{"formula": "PuOF (plutonium oxyfluoride)", "sg": "P4/nmm, No. 129", "case": "(001) face, F termination above Pu, from the bulk band edges", "xc": "r2SCAN meta-GGA", "E_vac − E_CBM [eV]": 3.55}
{"formula": "CuAuSn", "sg": "I4/mmm", "case": "(101) surface, ending in half a plane of Cu over Sn", "xc": "r2SCAN meta-GGA", "vertical relaxation of surface copper (negative towards the centre of the slab) [Å]": -0.47}
{"formula": "Zn4B6O12Se", "sg": "I-43m", "case": "(100) surface, ending in half a plane of B over 2 Zn", "xc": "r2SCAN meta-GGA", "vertical relaxation of surface boron (negative towards the centre of the slab) [Å]": 0.43}
{"formula": "CaBi2O4(001) surface", "sg": "C2/m, No. 12", "case": "O termination above Bi", "xc": "r2SCAN meta-GGA", "vertical relaxation of surface oxygen (negative towards the centre of the slab) [Å]": -0.01}
{"formula": "La3CuSnS7", "sg": "P63", "case": "(10-10) surface, ending in S over S and La, from the bulk band edges", "xc": "r2SCAN meta-GGA", "E_vac − E_CBM [eV]": 3.55}
{"formula": "KLaS2", "sg": "R-3m", "case": "Zr on La's site", "xc": "r2SCAN+rVV10 with HSE06 band edges", "remark": "further charges may be stable", "(+/0) level relative to the valence band maximum [eV]": 2.73, "(+/0) level's depth below the conduction band minimum [eV]": 0.76}
{"formula": "BaBiO2Cl(101) surface", "sg": "Cmcm, No. 63", "case": "0.5 Cl (out of BaBiCl) termination above O, BaBiCl0.5 (out of BaBiCl) and O", "xc": "r2SCAN meta-GGA", "bulk CBM minus lowest unoccupied surface-state energy [eV]": 0.36, "azimuthally averaged tensile surface stress [N/m]": 0.5}
{"formula": "LaSn2(001) surface", "sg": "Cmmm, No. 65", "case": "La2Sn termination above 3 Sn", "xc": "r2SCAN meta-GGA", "workfunction [eV]": 2.99}
{"formula": "monoclinic hafnium dioxide", "sg": "P21/c, No. 14", "case": "W–Ba defect pair (W_Hf–Ba_Hf)", "xc": "HSE06 hybrid DFT", "remark": "the host may rearrange around Ba_Hf–W_Hf(+2); the host may rearrange around Ba_Hf(0)", "E_b for (Ba_Hf–W_Hf)•• formed from Ba_Hf× + W_Hf•• (positive = bound) [eV]": -0.15}
{"formula": "ZrFe2Si2", "sg": "I4/mmm", "case": "(001) surface, ending in half a plane of Zr over Si", "xc": "r2SCAN meta-GGA", "vertical relaxation of surface zirconium (negative towards the centre of the slab) [Å]": -0.45}
{"formula": "ZrSiO4", "sg": "I41/amd", "case": "P on Si's site next to a vacancy of O", "xc": "PBE0", "(3+/+) level relative to the valence band maximum [eV]": 2.83, "(+/0) level relative to the valence band maximum [eV]": 5.81, "(0/-) level relative to the valence band maximum [eV]": 6.03, "(-/3-) level relative to the valence band maximum [eV]": 6.05}
{"formula": "full-Heusler Co2TiSi(110) surface", "case": "Co2TiSi termination above Co2TiSi", "xc": "r2SCAN meta-GGA", "surface energy per unit area [J m⁻²]": 2.42}
{"formula": "B2AsP", "sg": "P-4m2, No. 115", "case": "substitutional O impurity at the P site (O_P), in the growth regime where the defect forms most readily", "xc": "r2SCAN with HSE06 band edges", "formation energy E_f of the defect with charge +1 for a Fermi level at the top of the valence band [eV]": 4.22, "formation energy E_f of the defect with charge 0 for a Fermi level at the top of the valence band [eV]": 4.75, "formation energy E_f of the defect with charge -1 for a Fermi level at the top of the valence band [eV]": 6.59}
{"formula": "CsTbZnSe3", "sg": "Cmcm, No. 63", "case": "missing Se atom (v_Se), crystallographic site 8f, atomic coordinates (0, 0.38, 0.56)", "xc": "r2SCAN+rVV10 with HSE06 band edges", "remark": "further charges may be stable", "number of unpaired electrons in the +2 charge state": 0.00, "number of unpaired electrons in the +1 charge state": 1, "number of unpaired electrons in the 0 charge state": 0.00}
{"formula": "Y2(CN2)3 (yttrium carbodiimide)", "sg": "C2/m, No. 12", "case": "Y self-interstitial (Y_i), host decomposition products as atomic reservoirs", "xc": "r2SCAN with HSE06 band edges", "remark": "further charges may be stable", "midgap formation energy [eV]": 3.63}
{"formula": "BaSr2O3(10-10) surface", "sg": "P-3m1, No. 164", "case": "O (out of SrO) termination above Sr (out of SrO) and BaO, from the bulk band edges", "xc": "r2SCAN meta-GGA", "E_vac − E_CBM [eV]": 1.61}
{"formula": "AgGa2AsSe2", "sg": "I-4m2, No. 119", "case": "substitutional Gd impurity at the Ag site (Gd_Ag)", "xc": "r2SCAN+rVV10 with HSE06 band edges", "remark": "further charges may be stable; 4f levels left out", "(2+/+) level relative to the valence band maximum [eV]": 0.87, "(2+/+) level's depth below the conduction band minimum [eV]": 0.04, "(+/0) level relative to the valence band maximum [eV]": 0.90, "(+/0) level's depth below the conduction band minimum [eV]": 0.01}
{"formula": "zavaritskite (bismuth oxide fluoride)", "sg": "P4/nmm, No. 129", "case": "(100) face, BiOF termination above BiOF", "xc": "r2SCAN meta-GGA", "surface energy per unit area [J m⁻²]": 0.56}
{"formula": "CoZr0.5Al0.5", "sg": "Pm-3m, No. 221", "case": "configurationally random alloy", "xc": "r2SCAN meta-GGA", "mean absolute spin magnetic moment within Co atomic spheres [μB]": 0.95, "mean absolute spin magnetic moment within Zr atomic spheres [μB]": 0.21}
{"formula": "Ba2Si (dibarium silicide)", "sg": "Pnma, No. 62", "case": "substitutional Er impurity at the Ba site (Er_Ba), Wyckoff 4c, x = 0.15, y = 0.25, z = 0.58, in the chemical potential limit that most favors the defect", "xc": "r2SCAN with HSE06 band edges", "remark": "further charges may be stable", "formation energy E_f of the defect with charge +1 for a Fermi level at the top of the valence band [eV]": -0.04, "formation energy E_f of the defect with charge 0 for a Fermi level at the top of the valence band [eV]": 0.26}
{"formula": "LaFe3(BO3)4 (lanthanum iron borate)", "sg": "R32, No. 155", "case": "(11-23) face, 3 O termination above B, from the bulk band edges", "xc": "r2SCAN+U", "valence band maximum below the vacuum level [eV]": 6.71}
{"formula": "Sr2Rh3Ir", "sg": "R-3m", "case": "(10-11) surface, ending in Rh over Sr and, on the other side, ending in Sr over Rh2Ir", "xc": "r2SCAN meta-GGA", "mean E_surf [J m⁻²]": 1.22, "azimuthally averaged mean surface stress (tensile > 0) [N/m]": 2.3}
{"formula": "bixbyite In2O3", "sg": "Ia-3", "case": "Si on In's site next to Sn on In's site", "xc": "HSE06 hybrid DFT", "remark": "shallow levels aren't counted", "sole stable charge state q [e]": 2}
{"formula": "antifluorite sodium selenide", "case": "missing Se atom (v_Se)", "xc": "DD-RSH-CAM", "remark": "further charges may be stable", "(2+/+) level relative to the valence band maximum [eV]": 2.18, "(2+/+) level's depth below the conduction band minimum [eV]": 2.12, "(+/0) level relative to the valence band maximum [eV]": 3.11, "(+/0) level's depth below the conduction band minimum [eV]": 1.18}
{"formula": "RbAlSiO4", "sg": "Pna21", "case": "Ba on Rb's site", "xc": "r2SCAN with HSE06 band edges", "remark": "further charges may be stable", "number of unpaired electrons in the +1 charge state": 0.00, "number of unpaired electrons in the 0 charge state": 1}
{"formula": "CuScW2O8", "sg": "P-1", "case": "(010) surface, ending in half a plane of Cu over O, from the bulk band edges", "xc": "r2SCAN meta-GGA", "valence band maximum below the vacuum level [eV]": 5.68}
{"formula": "Ba2CaAl2P4", "sg": "C2/m", "case": "K on Ba's site", "xc": "HSE06 hybrid DFT", "(0/-) level relative to the valence band maximum [eV]": 0.04, "(0/-) level's depth below the conduction band minimum [eV]": 0.97}
{"formula": "K2Si2O5 (potassium disilicate)", "sg": "Cc, No. 9", "case": "H at an interstitial site (H_i)", "xc": "DD-RSH-CAM", "(+/-) level relative to the valence band maximum [eV]": 6.65, "(+/-) level's depth below the conduction band minimum [eV]": 2.42}
{"formula": "orthorhombic magnesium silicon nitride", "sg": "Pna21, No. 33", "case": "missing Mg atom (v_Mg)", "xc": "r2SCAN with HSE06 band edges", "remark": "further charges may be stable", "emission FWHM at 300 K for electron capture in charge state -1 [eV]": 0.63}
{"formula": "BiScTe3", "sg": "R3m, No. 160", "case": "Te antisite on the Bi site (Te_Bi), in the growth regime where the defect forms most readily", "xc": "r2SCAN+rVV10 with HSE06 band edges", "remark": "further charges may be stable", "midgap formation energy [eV]": 0.68}
{"formula": "Hf2RhAl3(01-12) surface", "sg": "R-3m, No. 166", "case": "a half-occupied layer of Hf termination above RhAl", "xc": "r2SCAN meta-GGA", "workfunction [eV]": 3.78}
{"formula": "Ti(SeO3)2", "sg": "P21/c, No. 14", "case": "substitutional N impurity at the O site (N_O), 4e site (0.26, 0.16, 0.17)", "xc": "HSE06 hybrid DFT", "remark": "further charges may be stable", "(3+/-) level relative to the valence band maximum [eV]": 1.89, "(3+/-) level's depth below the conduction band minimum [eV]": 2.13}